K2RbAsF6 in #225; HSE06; formation energy -2.49 eV/atom
TaPt4Ni4 in #139; AM05 (remark: doubtful: it includes the strain energy of another functional's geometry); formation energy -0.28 eV/atom